Task: estimate the r2SCAN result for orthorhombic MgSiP₂ (magnesium silicon phosphide) (space group No. 33).
Answer: square root of the a-axis mean-square displacement of Mg at 298 K 0.111 Å, rms vibrational amplitude of Mg in the b direction at 298 K 0.101 Å, root mean square atomic displacement (Mg, ∥ c, 298 K) 0.109 Å, square root of the a-axis mean-square displacement of Si at 298 K 0.082 Å, rms vibrational amplitude of Si in the b direction at 298 K 0.083 Å and root mean square atomic displacement (Si, ∥ c, 298 K) 0.082 Å

Task: estimate the r2SCAN result for orthorhombic LiTmSiO₄ (space group No. 62).
Answer: square root of the a-axis mean-square displacement of Si at 298 K 0.066 Å, rms vibrational amplitude of Si in the b direction at 298 K 0.072 Å, root mean square atomic displacement (Si, ∥ c, 298 K) 0.066 Å, square root of the a-axis mean-square displacement of O at 298 K 0.086 Å, rms vibrational amplitude of O in the b direction at 298 K 0.092 Å and root mean square atomic displacement (O, ∥ c, 298 K) 0.084 Å

Q: What does r2SCAN give for rhombohedral Cs₂Sn(IO₃)₆ (space group No. 148)?
A: The root mean square atomic displacement (O, ∥ c, 298 K) is 0.140 Å and the r.m.s. amplitude of thermal vibration of O transverse to the c-axis at T = 298 K is 0.139 Å.

Task: estimate the r2SCAN+rVV10 result for orthorhombic CsFe₂S₃ (space group No. 63).
Answer: square root of the a-axis mean-square displacement of Cs at 298 K 0.141 Å, rms vibrational amplitude of Cs in the b direction at 298 K 0.154 Å, root mean square atomic displacement (Cs, ∥ c, 298 K) 0.138 Å, square root of the a-axis mean-square displacement of Fe at 298 K 0.112 Å, rms vibrational amplitude of Fe in the b direction at 298 K 0.138 Å and root mean square atomic displacement (Fe, ∥ c, 298 K) 0.089 Å

Task: estimate the r2SCAN result for α-FeP4 (space group P21/c).
Answer: square root of the a-axis mean-square displacement of Fe at 298 K 0.050 Å, rms vibrational amplitude of Fe in the b direction at 298 K 0.051 Å, root mean square atomic displacement (Fe, ∥ c, 298 K) 0.052 Å, square root of the a-axis mean-square displacement of P at 298 K 0.059 Å, rms vibrational amplitude of P in the b direction at 298 K 0.059 Å and root mean square atomic displacement (P, ∥ c, 298 K) 0.060 Å

Q: What does r2SCAN+U give for monoclinic LiVO₂ (space group No. 12)?
A: The square root of the a-axis mean-square displacement of Li at 298 K is 0.124 Å, the rms vibrational amplitude of Li in the b direction at 298 K is 0.123 Å, the root mean square atomic displacement (Li, ∥ c, 298 K) is 0.108 Å, the square root of the a-axis mean-square displacement of V at 298 K is 0.058 Å, the rms vibrational amplitude of V in the b direction at 298 K is 0.056 Å and the root mean square atomic displacement (V, ∥ c, 298 K) is 0.065 Å.

Task: estimate the r2SCAN result for tetragonal ZnBeSi₂N₄ (space group No. 82).
Answer: root mean square atomic displacement (Zn, ∥ c, 298 K) 0.064 Å, r.m.s. amplitude of thermal vibration of Zn transverse to the c-axis at T = 298 K 0.059 Å, root mean square atomic displacement (Be, ∥ c, 298 K) 0.070 Å, r.m.s. amplitude of thermal vibration of Be transverse to the c-axis at T = 298 K 0.071 Å, root mean square atomic displacement (Si, ∥ c, 298 K) 0.049 Å and r.m.s. amplitude of thermal vibration of Si transverse to the c-axis at T = 298 K 0.050 Å

Task: estimate the r2SCAN result for SrCaW2O8 (space group I-4m2).
Answer: root mean square atomic displacement (O, ∥ c, 298 K) 0.133 Å and r.m.s. amplitude of thermal vibration of O transverse to the c-axis at T = 298 K 0.140 Å

Task: estimate the r2SCAN result for orthorhombic Zr₃GaO (space group No. 63).
Answer: square root of the a-axis mean-square displacement of Zr at 298 K 0.065 Å, rms vibrational amplitude of Zr in the b direction at 298 K 0.067 Å, root mean square atomic displacement (Zr, ∥ c, 298 K) 0.063 Å, square root of the a-axis mean-square displacement of Ga at 298 K 0.076 Å, rms vibrational amplitude of Ga in the b direction at 298 K 0.075 Å and root mean square atomic displacement (Ga, ∥ c, 298 K) 0.068 Å

Q: What does r2SCAN give for rhombohedral CaPdF₆ (space group No. 148)?
A: The root mean square atomic displacement (Ca, ∥ c, 298 K) is 0.117 Å, the r.m.s. amplitude of thermal vibration of Ca transverse to the c-axis at T = 298 K is 0.135 Å, the root mean square atomic displacement (Pd, ∥ c, 298 K) is 0.100 Å, the r.m.s. amplitude of thermal vibration of Pd transverse to the c-axis at T = 298 K is 0.115 Å, the root mean square atomic displacement (F, ∥ c, 298 K) is 0.157 Å and the r.m.s. amplitude of thermal vibration of F transverse to the c-axis at T = 298 K is 0.156 Å.

Task: estimate the r2SCAN result for orthorhombic Cs₃AuSi₄ (space group No. 59).
Answer: square root of the a-axis mean-square displacement of Si at 298 K 0.158 Å, rms vibrational amplitude of Si in the b direction at 298 K 0.156 Å and root mean square atomic displacement (Si, ∥ c, 298 K) 0.111 Å

Task: estimate the r2SCAN+rVV10 result for rhombohedral CdInPS (space group No. 160).
Answer: root mean square atomic displacement (S, ∥ c, 298 K) 0.103 Å and r.m.s. amplitude of thermal vibration of S transverse to the c-axis at T = 298 K 0.116 Å

Task: estimate the r2SCAN result for monoclinic OsSbTe (space group No. 14).
Answer: square root of the a-axis mean-square displacement of Os at 298 K 0.054 Å, rms vibrational amplitude of Os in the b direction at 298 K 0.052 Å, root mean square atomic displacement (Os, ∥ c, 298 K) 0.052 Å, square root of the a-axis mean-square displacement of Sb at 298 K 0.062 Å, rms vibrational amplitude of Sb in the b direction at 298 K 0.060 Å and root mean square atomic displacement (Sb, ∥ c, 298 K) 0.063 Å

Q: What does r2SCAN+rVV10 give for BaYAgSe3 (space group Cmcm)?
A: The square root of the a-axis mean-square displacement of Y at 298 K is 0.092 Å, the rms vibrational amplitude of Y in the b direction at 298 K is 0.102 Å, the root mean square atomic displacement (Y, ∥ c, 298 K) is 0.089 Å, the square root of the a-axis mean-square displacement of Se at 298 K is 0.097 Å, the rms vibrational amplitude of Se in the b direction at 298 K is 0.101 Å and the root mean square atomic displacement (Se, ∥ c, 298 K) is 0.099 Å.

Q: What does r2SCAN give for tetragonal Zr₂Ni₂AlSb (space group No. 122)?
A: The root mean square atomic displacement (Sb, ∥ c, 298 K) is 0.065 Å and the r.m.s. amplitude of thermal vibration of Sb transverse to the c-axis at T = 298 K is 0.062 Å.

Q: What does r2SCAN give for AgZn2InS4 (space group I-42m)?
A: The root mean square atomic displacement (S, ∥ c, 298 K) is 0.104 Å and the r.m.s. amplitude of thermal vibration of S transverse to the c-axis at T = 298 K is 0.104 Å.

Task: estimate the r2SCAN result for tetragonal Cu₂MgSiSe₄ (space group No. 121).
Answer: root mean square atomic displacement (Cu, ∥ c, 298 K) 0.138 Å, r.m.s. amplitude of thermal vibration of Cu transverse to the c-axis at T = 298 K 0.133 Å, root mean square atomic displacement (Mg, ∥ c, 298 K) 0.136 Å, r.m.s. amplitude of thermal vibration of Mg transverse to the c-axis at T = 298 K 0.116 Å, root mean square atomic displacement (Si, ∥ c, 298 K) 0.090 Å and r.m.s. amplitude of thermal vibration of Si transverse to the c-axis at T = 298 K 0.093 Å

Task: estimate the r2SCAN+rVV10 result for monoclinic potassium hexabromotellurate.
Answer: square root of the a-axis mean-square displacement of K at 298 K 0.229 Å, rms vibrational amplitude of K in the b direction at 298 K 0.216 Å, root mean square atomic displacement (K, ∥ c, 298 K) 0.215 Å, square root of the a-axis mean-square displacement of Te at 298 K 0.159 Å, rms vibrational amplitude of Te in the b direction at 298 K 0.157 Å and root mean square atomic displacement (Te, ∥ c, 298 K) 0.148 Å

Task: estimate the r2SCAN+rVV10 result for orthorhombic MnThTe₃ (space group No. 63).
Answer: square root of the a-axis mean-square displacement of Mn at 298 K 0.159 Å, rms vibrational amplitude of Mn in the b direction at 298 K 0.141 Å, root mean square atomic displacement (Mn, ∥ c, 298 K) 0.110 Å, square root of the a-axis mean-square displacement of Th at 298 K 0.079 Å, rms vibrational amplitude of Th in the b direction at 298 K 0.104 Å and root mean square atomic displacement (Th, ∥ c, 298 K) 0.092 Å

Task: estimate the r2SCAN+rVV10 result for tetragonal CuZn₂GaTe₄ (space group No. 121).
Answer: root mean square atomic displacement (Te, ∥ c, 298 K) 0.101 Å and r.m.s. amplitude of thermal vibration of Te transverse to the c-axis at T = 298 K 0.102 Å

Q: What does r2SCAN give for Zn₃B₇O₁₃F boracite?
A: The root mean square atomic displacement (F, ∥ c, 298 K) is 0.107 Å and the r.m.s. amplitude of thermal vibration of F transverse to the c-axis at T = 298 K is 0.091 Å.

Q: What does r2SCAN+U give for MgFeF6 (space group P-1)?
A: The square root of the a-axis mean-square displacement of Mg at 298 K is 0.100 Å, the rms vibrational amplitude of Mg in the b direction at 298 K is 0.104 Å, the root mean square atomic displacement (Mg, ∥ c, 298 K) is 0.091 Å, the square root of the a-axis mean-square displacement of Fe at 298 K is 0.086 Å, the rms vibrational amplitude of Fe in the b direction at 298 K is 0.089 Å and the root mean square atomic displacement (Fe, ∥ c, 298 K) is 0.082 Å.

Q: What does r2SCAN+U give for orthorhombic Sr₂CrO₄Cl (space group No. 57)?
A: The square root of the a-axis mean-square displacement of Sr at 298 K is 0.093 Å, the rms vibrational amplitude of Sr in the b direction at 298 K is 0.088 Å, the root mean square atomic displacement (Sr, ∥ c, 298 K) is 0.096 Å, the square root of the a-axis mean-square displacement of Cr at 298 K is 0.073 Å, the rms vibrational amplitude of Cr in the b direction at 298 K is 0.078 Å and the root mean square atomic displacement (Cr, ∥ c, 298 K) is 0.078 Å.

Q: What does r2SCAN give for orthorhombic Tm(SeO₃)Cl (space group No. 62)?
A: The square root of the a-axis mean-square displacement of Cl at 298 K is 0.124 Å, the rms vibrational amplitude of Cl in the b direction at 298 K is 0.173 Å, the root mean square atomic displacement (Cl, ∥ c, 298 K) is 0.115 Å, the square root of the a-axis mean-square displacement of O at 298 K is 0.131 Å, the rms vibrational amplitude of O in the b direction at 298 K is 0.107 Å and the root mean square atomic displacement (O, ∥ c, 298 K) is 0.120 Å.